AlPS2Se2 (space group P222), neutral S-on-Se antisite, 24-atom cell, from the pure elements
functional: DFT-LDA
remark: doubtful: it includes the strain energy of another functional's geometry
defect formation energy: -0.53 eV

TiV2MoO10 (space group P4, no. 75), neutral vanadium vacancy, 28-atom cell, from the pure elements
functional: r2SCAN meta-GGA
defect formation energy: 11.46 eV

ordered Cs2Rb0.5K0.5Sb (space group P-6m2, no. 187), neutral antimony vacancy (next to 8 Cs and 3 K), 32-atom cell, from the pure elements
functional: DFT (PBEsol)
defect formation energy: 2.39 eV

CrPdAu2 (space group P4/mmm, no. 123), neutral gold antisite on the chromium site, 32-atom cell, from the pure elements
functional: DFT (PBEsol)
defect formation energy: -0.33 eV

Ir2CuZn5 (space group I4/mmm, no. 139), neutral zinc vacancy (next to 4 Ir and 8 Zn), 32-atom cell, from the pure elements
functional: DFT (PBEsol)
defect formation energy: 1.03 eV

Mn2Co3Ga (space group P-3m1, no. 164), neutral cobalt antisite on the gallium site, 36-atom cell, from the pure elements
functional: HSE06 hybrid DFT
remark: doubtful: it includes the strain energy of another functional's geometry
defect formation energy: -0.43 eV

WMo2S6 (space group Cm), neutral S-on-Mo antisite, 36-atom cell, from the pure elements
functional: PET-OMat-S (machine-learned potential)
remark: doubtful: it includes the strain energy of another functional's geometry
defect formation energy: 6.13 eV

In2AlTe4 (space group I-42m), neutral Al interstitial, 28-atom cell, from the pure elements
functional: optB88-vdW
defect formation energy: 1.10 eV

MnTiF6 (space group R-3, no. 148), neutral fluorine vacancy, 32-atom cell, from the pure elements
functional: DFT (PBEsol)
defect formation energy: 5.15 eV

Hf2ZrN4 (space group Cmcm), neutral N vacancy (next to 3 Hf and 2 Zr), 42-atom cell, from the pure elements
functional: DFT-LDA
remark: doubtful: it includes the strain energy of another functional's geometry
defect formation energy: 3.76 eV

Zr3GaO (space group Cmcm, no. 63), neutral gallium vacancy, 30-atom cell, from the pure elements
functional: r2SCAN meta-GGA
defect formation energy: 3.08 eV

YbPd2Si2 (space group I4/mmm, no. 139), neutral silicon vacancy, 25-atom cell, from the pure elements
functional: PET-OMat-S (machine-learned potential)
defect formation energy: 1.98 eV

Mg9In4 (space group I4/m, no. 87), neutral magnesium antisite on the indium site, 39-atom cell, Mg-rich
functional: MACE-MPA-0 (machine-learned potential)
defect formation energy: 0.01 eV

SiGe (space group P1), neutral Si vacancy (site 4 of 7), 28-atom cell, Ge-rich
functional: DFT-LDA
remark: doubtful: it includes the strain energy of another functional's geometry
defect formation energy: 2.90 eV

V4AuC2S (space group P-6m2), neutral S vacancy, 32-atom cell, from the pure elements
functional: vdW-DF-cx
remark: doubtful: it includes the strain energy of another functional's geometry
defect formation energy: 2.78 eV

ordered PtSSe0.5Te0.5 (space group Cm, no. 8), neutral sulfur antisite on the platinum site (next to 3 S, 1 Se and 2 Te), 36-atom cell, from the pure elements
functional: MS-PBEl
remark: doubtful: it includes the strain energy of another functional's geometry
defect formation energy: 2.71 eV

Ta5GaB2 (space group Fmmm, no. 69), neutral gallium antisite on the tantalum site (3-fold site), 32-atom cell, from the pure elements
functional: r2SCAN+D3(BJ)
defect formation energy: 2.49 eV

ordered Hg0.25Zn0.75S0.25Se0.75 (space group P1, no. 1), neutral mercury antisite on the zinc site (next to 2 S and 2 Se), 32-atom cell, from the pure elements
functional: r2SCAN+SOC
remark: doubtful: it includes the strain energy of another functional's geometry
defect formation energy: 1.27 eV

PtPdSn4 (space group P4/mmm), neutral Sn-on-Pt antisite, 24-atom cell, from the pure elements
functional: DFT (PBEsol)
defect formation energy: 2.45 eV

Mg5AgIn4 (space group P4/mmm, no. 123), neutral indium vacancy (site 2 of 2), 40-atom cell, from the pure elements
functional: DFT-LDA
remark: doubtful: it includes the strain energy of another functional's geometry
defect formation energy: 0.81 eV

La2RhSi3 (space group P6/mmm, no. 191), neutral rhodium vacancy, 24-atom cell, from the pure elements
functional: r2SCAN-L
remark: doubtful: it includes the strain energy of another functional's geometry
defect formation energy: 2.05 eV

TaWS3Se, neutral sulfur vacancy (site 1 of 3) in a sheet, 36-atom cell, from the pure elements
functional: HSE06 hybrid DFT
remark: doubtful: it includes the strain energy of another functional's geometry
defect formation energy: 3.72 eV

Hf3GeO8 (space group P2/m), neutral Hf vacancy (site 2 of 2), 24-atom cell, from the pure elements
functional: HSE06 hybrid DFT
remark: doubtful: it includes the strain energy of another functional's geometry
defect formation energy: 18.10 eV

Mg12In3Ga (space group P4/mmm), neutral In-on-Mg antisite (site 3 of 5), 32-atom cell, from the pure elements
functional: PET-MAD-S 1.6 (machine-learned potential)
defect formation energy: -0.04 eV

Hf6Zr2N (space group Fm-3m), neutral Zr vacancy, 36-atom cell, from the pure elements
functional: r2SCAN meta-GGA
remark: doubtful
defect formation energy: 2.79 eV

LaY2ScP4 (space group P2/m), neutral Sc vacancy, 32-atom cell, from the pure elements
functional: DFT (PBEsol)
defect formation energy: 6.66 eV

Ca3Ru4Ge4 (space group I-43m), neutral Ru vacancy, 44-atom cell, from the pure elements
functional: MACE-MPA-0 (machine-learned potential)
defect formation energy: 1.05 eV

ordered In0.4Ga0.6P0.6As0.4 (space group R3m, no. 160), neutral gallium vacancy (site 3 of 3), 40-atom cell, from the pure elements
functional: PET-OMat-S (machine-learned potential)
defect formation energy: 3.74 eV

TiV2MoN4 (space group P3m1, no. 156), neutral vanadium vacancy (site 1 of 2), 32-atom cell, from the pure elements
functional: DFT (PBEsol)
defect formation energy: 4.58 eV

SnTeS4, neutral tellurium vacancy in a sheet, 36-atom cell, from the pure elements
functional: PET-OMAD-S (machine-learned potential)
defect formation energy: 3.86 eV

Mg3ScZn8 (space group P3m1), neutral Sc-on-Zn antisite (site 4 of 4), 36-atom cell, from the pure elements
functional: PET-OMat-S (machine-learned potential)
defect formation energy: 0.41 eV

Ir2CoGa4 (space group R-3m, no. 166), neutral cobalt antisite on the gallium site (13-fold site), 28-atom cell, from the pure elements
functional: r2SCAN meta-GGA
defect formation energy: 0.37 eV